{"formula": "SnMnGeO6", "sg": "P4_2nm", "xc": "r²SCAN+U", "Pugh's ductility index (B/G)": 1.90, "longitudinal sound velocity vL [km/s]": 7.98, "sound velocity vT (shear mode) [km/s]": 4.44, "vm [km/s]": 4.94, "T_Debye [K]": 678, "minimum lattice thermal conductivity κ_min [W/m-K]": 2.0}
{"formula": "C8H30N4O24Sc2", "sg": "P-1", "xc": "r²SCAN+rVV10 shifted to the HSE06 gap", "lowest photon energy with direct absorption coefficient α_dir ≥ 1 μm⁻¹ [eV]": 5.68, "calculated E_onset − Eg [eV]": 0.45, "lowest photon energy with direct absorption coefficient α_dir ≥ 10 μm⁻¹ [eV]": 6.61, "direct absorption coefficient at 589 nm [per μm]": 0.00, "limiting efficiency of a 0.5-micrometre-thick solar cell based on the direct absorption spectrum [%]": 0.0}
{"formula": "NaK5H6", "sg": "C2/m", "xc": "DFT-r2SCAN", "formation energy from the elements [eV/atom]": -0.3}
{"formula": "SrHfO3", "sg": "P4mm", "xc": "DFT-r2SCAN", "EFG tensor eigenvalue Vzz for Sr [×10²¹ V/m²]": 0.096, "asymmetry parameter η of the Sr EFG tensor": 0.00, "absolute value of eQV_zz/h at the strontium nucleus [MHz]": 0.707, "highest nuclear quadrupole resonance frequency of strontium [MHz]": 0.118, "EFG tensor eigenvalue Vzz for Hf [×10²¹ V/m²]": 0.082, "asymmetry parameter η of the Hf EFG tensor": 0.00}
{"formula": "Al2Ir2Sr", "sg": "P4/nmm", "xc": "DFT-r2SCAN", "bare intraband plasma frequency ħω_p [eV]": 3.88, "minimum unscreened ħω_p over polarizations [eV]": 2.54, "lowest plasmon energy [eV]": 16.06, "solar absorptance αs (opaque) [%]": 42, "visible light transmission (VLT) through a 10 nm film [%]": 21, "energy width ΔE of the hyperbolic window [eV]": 0.00}
{"formula": "IrRhZrY", "sg": "P4mm", "xc": "DFT-r2SCAN", "imaginary part of the interband dielectric function at 0.5 eV": 55, "imaginary part of the interband dielectric function at 0.75 eV": 31, "imaginary part of the interband dielectric function at 1 eV": 25, "imaginary part of the interband dielectric function at 1.25 eV": 21, "imaginary part of the interband dielectric function at 1.5 eV": 18, "imaginary part of the interband dielectric function at 2 eV": 13}
{"formula": "CaAg2Bi2", "sg": "P21/m", "xc": "DFT-HSE06", "calculated SOC-corrected band gap [eV]": 0.00}
{"formula": "SnCo2La6", "sg": "C2/m", "xc": "DFT-r2SCAN", "total magnetic moment per atom [Bohr magnetons per atom]": 0.0}
{"formula": "Rh3GdB2", "sg": "P6/mmm", "xc": "DFT-r2SCAN", "Rh–B nearest-neighbor distance [Å]": 2.19, "NN Gd–Gd separation [Å]": 3.05}
{"formula": "ReYbSr2O6", "sg": "Fm-3m", "xc": "DFT-r2SCAN", "average atomic basin volume of strontium from Bader analysis [Å^3]": 17.4, "average atomic basin volume of ytterbium from Bader analysis [Å^3]": 11.7, "average atomic basin volume of rhenium from Bader analysis [Å^3]": 9.6, "average atomic basin volume of oxygen from Bader analysis [Å^3]": 13.7}
{"formula": "PtCa2Si3", "sg": "P6/mmm", "xc": "DFT-r2SCAN", "EFG tensor eigenvalue Vzz for Si [×10²¹ V/m²]": -2.36, "asymmetry parameter η of the Si EFG tensor": 0.48}
{"formula": "WTi3", "sg": "P2_1/m", "xc": "DFT-r2SCAN", "N(EF) with SOC [per eV per atom]": 1.43, "E_coh (SOC) [eV/atom]": 5.34}